Simulation summary

Ta2Nb2Mn (space group I4/mmm), neutral Nb vacancy, 25-atom cell, from the pure elements
functional: DFT (PBEsol)
formation energy: 2.9 eV

Pd$_{9}$AuSn$_{2}$ intermetallic (space group P4/mmm), neutral tin antisite on the palladium site (Sn$_\text{Pd}$) (site 1 of 4), supercell size: 24 atoms, reference: pure elements
functional: HSE06 hybrid DFT
remark: doubtful: it includes the strain energy of another functional's geometry
formation energy: -2.0 eV

Mg$_{3}$ZrIr$_{4}$ intermetallic (space group P4/mmm), neutral zirconium antisite on the magnesium site (Zr$_\text{Mg}$) (site 1 of 3), supercell size: 32 atoms, reference: pure elements
functional: r2SCAN+SOC
remark: doubtful: it includes the strain energy of another functional's geometry
formation energy: -2.0 eV

Cd$_{3}$Hg$_{3}$S$_{5}$Se (space group P1), neutral cadmium vacancy (V$_\text{Cd}$) (site 3 of 3), supercell size: 36 atoms, reference: pure elements
functional: WC
remark: doubtful: it includes the strain energy of another functional's geometry
formation energy: 3.6 eV

Ir2AuTe4 (space group Fd-3m, cubic), V_{Ir} (q = 0) center, 56-atom supercell, referenced to the pure elements
functional: optB88-vdW
remark: doubtful: it includes the strain energy of another functional's geometry
formation energy: 0.9 eV

Ti$_{3}$WCo$_{2}$ intermetallic (space group P4/mmm), neutral titanium vacancy (V$_\text{Ti}$) (14-fold site), supercell size: 24 atoms, reference: pure elements
functional: DFT (PBEsol)
formation energy: 3.5 eV

La4Rh3 (space group I-43d), neutral Rh vacancy, 28-atom cell, Rh-rich
functional: r2SCAN+SOC
remark: doubtful: it includes the strain energy of another functional's geometry
formation energy: 1.2 eV

USb$_{2}$O$_{6}$ (space group C2/m), neutral oxygen vacancy (V$_\text{O}$) (next to 1 U), supercell size: 36 atoms, reference: pure elements
functional: MACE-MPA-0+D3(BJ) (machine-learned potential)
formation energy: 3.5 eV

Na$_{2}$BiSbTe$_{4}$ (space group P2/m), neutral bismuth vacancy (V$_\text{Bi}$), supercell size: 32 atoms, reference: pure elements
functional: DFT (PBEsol)
formation energy: 3.2 eV

Sr2Pt4Zn3In (space group P-4m2), neutral Sr-on-Pt antisite (site 1 of 3), 30-atom cell, from the pure elements
functional: HSE06 hybrid DFT
remark: doubtful: it includes the strain energy of another functional's geometry
formation energy: 2.8 eV

RuCuZn2 (space group C2/m), neutral Zn-on-Cu antisite, 36-atom cell, from the pure elements
functional: r2SCAN meta-GGA
formation energy: 0.1 eV

Ge$_{4}$Si$_{9}$C (space group Cm), neutral germanium vacancy (V$_\text{Ge}$) (next to 1 Ge and 3 Si), supercell size: 28 atoms, reference: pure elements
functional: r2SCAN meta-GGA
remark: doubtful: it includes the strain energy of another functional's geometry
formation energy: 2.8 eV